First-principles data

formula  space group  theory  result
La1 Se6 Tl3 Y2  No. 12  r²SCAN+rVV10  mean Bader charge (Tl) 0.57 e; mean Bader charge (La) 1.83 e; mean Bader charge (Y) 1.95 e; mean Bader charge (Se) -1.24 e
Cl6 Ga1 Na1 Zn2  No. 15  r²SCAN+rVV10  field gradient Vzz (Na) -0.68 ×10²¹ V/m²; field gradient's asymmetry (Na) 0.09; quadrupole coupling size (Na) 1.71 MHz; highest NQR line (Na) 0.855 MHz; field gradient Vzz (Zn) 3.18 ×10²¹ V/m²; field gradient's asymmetry (Zn) 0.93
Mg3ZrAu2  Pmc21  r2SCAN  formation energy -0.5 eV/atom
C12H16AgBF4N4O2  No. 81  r²SCAN+rVV10  gap slope with pressure -34.0 meV/GPa; theoretical gap slope with log volume 0.51 eV; theoretical least direct gap slope with log volume 0.37 eV; hydrostatic bulk modulus 15.2 GPa
cesium copper tribromide (CsCuBr3)  No. 20  r²SCAN+rVV10  nearest neighbours (Cu–Br) 2.39 Å; nearest neighbours (Cs–Br) 3.63 Å
F7 Nb1 Yb1  No. 11  r2SCAN  electrons per atom (filled shells, Yb 5d) 0.8; band centre from the Fermi level (filled shells, Yb 5d) -6.99 eV; electrons per atom (filled shells, Yb 4f) 13.3; band centre from the Fermi level (filled shells, Yb 4f) -1.20 eV; electrons per atom (filled shells, Nb 4d) 2.3; band centre from the Fermi level (filled shells, Nb 4d) -7.30 eV
Al1 Bi1 Ca1 O4  No. 63  r2SCAN  field gradient Vzz (Ca) -3.04 ×10²¹ V/m²; field gradient's asymmetry (Ca) 0.22; quadrupole coupling size (Ca) 3.00 MHz; highest NQR line (Ca) 0.639 MHz; field gradient Vzz (Bi) 30.4 ×10²¹ V/m²; field gradient's asymmetry (Bi) 0.41
Mo8 Nb1 Ta2  No. 12  r2SCAN  mean Bader basin volume (Ta) 15.6 Å³; mean Bader basin volume (Nb) 14.5 Å³; mean Bader basin volume (Mo) 16.6 Å³
As2 Bi1 Ho1 O8  No. 119  r2SCAN  mean electron effective mass 0.60 m_e
Ba1 F3  No. 11  r2SCAN  electron mass (at 20° from the normal to the bc plane) 1.7 m_e; electron mass (along b) 22 m_e; electron mass (at 20° from c) 30 m_e
Cu1 Fe4 Ni1 O8  No. 12  r²SCAN+U  formation energy -1.5 eV/atom
cadmium diarsenide (CdAs2)  No. 33  r²SCAN+rVV10  bulk modulus 53 GPa